TiWCr2C2 [#99] by LAK => N(E) within ~0.2 eV of EF 0.558 states/eV per atom
KHgCl3 [#221] by WC (remark: doubtful) => N(E) within ~0.2 eV of EF 0.090 states/eV per atom
AgPt3 [Pm-3m], on the lattice of AgAl3 by r2SCAN+rVV10 => N(E) within ~0.2 eV of EF 0.919 states/eV per atom
Ta3NbP4 [Pmmm] by DFT (LDA) => N(E) within ~0.2 eV of EF 0.660 states/eV per atom
CdTaSb2 [#156] by DFT-PBE => N(E) within ~0.2 eV of EF 0.880 states/eV per atom, mean Fermi speed 1.663 10⁵ m/s
CoPtGeSi [#6] by DFT (r2SCAN) => N(E) within ~0.2 eV of EF 0.180 states/eV per atom
half-Heusler HoNiSb by DFT-PBEsol => N(E) within ~0.2 eV of EF 2.199 states/eV per atom, mean Fermi speed 0.692 10⁵ m/s, spin polarization around the Fermi energy -90.69 %, maximum site-projected spin moment 3.692 Bohr magnetons
ScB4As5 [#160] by DFT (r2SCAN) => N(E) within ~0.2 eV of EF 0.345 states/eV per atom
CoAgAl [#107], +1.6% [001] uniaxial strain, lateral dimensions fixed by DFT-PBE (remark: doubtful) => N(E) within ~0.2 eV of EF 0.502 states/eV per atom
MoTaSe2Te2 [#156] by DFT-PBEsol => N(E) within ~0.2 eV of EF 0.527 states/eV per atom
PtPdNi2Ge4 [Pm], +1.5% shear strain between [100] and [010] by vdW-DF-cx => N(E) within ~0.2 eV of EF 0.348 states/eV per atom
Mn3Co2Ni [#123] by DFT-PBE => N(E) within ~0.2 eV of EF 0.785 states/eV per atom, spin polarization around the Fermi energy 60.78 %, maximum site-projected spin moment 3.276 Bohr magnetons
gold monoselenide [#194] by r2SCAN+rVV10 => N(E) within ~0.2 eV of EF 0.626 states/eV per atom
Sr2SnNbO6 [P4/mmm] by DFT-PBE => N(E) within ~0.2 eV of EF 0.396 states/eV per atom
Zn3PSb [Pmm2] by DFT-PBE => N(E) within ~0.2 eV of EF 0.174 states/eV per atom
YLiSi [#189] by DFT-PBE (remark: doubtful) => N(E) within ~0.2 eV of EF 0.101 states/eV per atom
ordered Si0.5Sn0.5 [#221] by TPSS (remark: doubtful) => N(E) within ~0.2 eV of EF 0.526 states/eV per atom
CuNiO4, sheet by DFT (r2SCAN) => N(E) within ~0.2 eV of EF 0.326 states/eV per atom, spin polarization around the Fermi energy 98.52 %, maximum site-projected spin moment 0.446 Bohr magnetons
CoRh [C2/m], on the lattice of RuRh by DFT-PBEsol => N(E) within ~0.2 eV of EF 1.627 states/eV per atom, mean Fermi speed 2.492 10⁵ m/s, spin polarization around the Fermi energy -26.43 %, maximum site-projected spin moment 1.983 Bohr magnetons
Ba3Al2Si2 [#71], (010) biaxial strain, ε∥ = +3%, ε⊥ = 0 by PBE+D3 => N(E) within ~0.2 eV of EF 0.392 states/eV per atom, E_strain 14.35 meV/atom, average in-plane normal stress (+ tensile, − compressive) 2.391 GPa
AgCuPdSn [#6], ε_biax = +1.2% in the (100) plane by DFT (r2SCAN) => N(E) within ~0.2 eV of EF 0.348 states/eV per atom, E_strain 1.860 meV/atom, average in-plane normal stress (+ tensile, − compressive) 1.532 GPa
SnTiTe4 [P-3m1], at 6 GPa by DFT (LDA) => N(E) within ~0.2 eV of EF 0.583 states/eV per atom
Ag6ZnSi [#25], ε_biax = +1.5% in the (001) plane by DFT-PBE => N(E) within ~0.2 eV of EF 0.253 states/eV per atom, E_strain 3.249 meV/atom, average in-plane normal stress (+ tensile, − compressive) 1.970 GPa
CuPtInPb [#216], lattice fixed to that of LiPtInPb by SCAN => N(E) within ~0.2 eV of EF 0.543 states/eV per atom, mean Fermi speed 7.445 10⁵ m/s
PbSi2C2Sn [P3m1] by WC => N(E) within ~0.2 eV of EF 0.310 states/eV per atom
NbMo2Se4 [#12], uniaxial [001] strain of +3% by DFT-PBEsol => N(E) within ~0.2 eV of EF 0.527 states/eV per atom, E_strain 6.227 meV/atom, applied uniaxial stress (σ > 0 for tension) 3.895 GPa
hcp palladium by DFT-PBEsol => N(E) within ~0.2 eV of EF 2.307 states/eV per atom
Li2AuAgSn2 [#187], ε_biax = -1% in the (0001) plane by DFT-PBE => N(E) within ~0.2 eV of EF 0.254 states/eV per atom
CoFeSe2 [P-4m2] by DFT-PBE (remark: doubtful) => N(E) within ~0.2 eV of EF 0.486 states/eV per atom
K2TiMoO6 [#123] by DFT-PBE => N(E) within ~0.2 eV of EF 0.098 states/eV per atom
Cu2AuAl [#216], lattice fixed to that of Cu2AuSn by SCAN => N(E) within ~0.2 eV of EF 0.276 states/eV per atom, mean Fermi speed 12.27 10⁵ m/s
ordered Zr0.5Ti0.5Si2 [#22], ε_biax = -0.8% in the (010) plane by DFT (r2SCAN) => N(E) within ~0.2 eV of EF 0.328 states/eV per atom, E_strain 2.647 meV/atom, average in-plane normal stress (+ tensile, − compressive) -3.403 GPa